formula & symmetry & theory & result \\
\hline
Rb2GeCl5Br & I4mm & GGA-PBEsol & VRH shear modulus G 7.20 GPa; polycrystalline Young's modulus (Hill) 18.25 GPa; c11 23.62 GPa; c12 5.94 GPa; c13 9.72 GPa; c33 19.29 GPa \\
SrAs₂ & P2₁/m, #11 & AM05 & mean atomic volume 25.4 Å3/atom \\